First-principles data

According to PBEsol, SrCuGe in P-6m2 has a resistivity at 300 K of 24.2 μΩ cm.
According to PET-OMat-S+D3(BJ) (machine-learned potential), GeBiTe2Se in C2 (-0.5% biaxial strain in the (001) plane) (remark: without LO-TO splitting) has a highest zone-center phonon frequency of 286 cm⁻¹.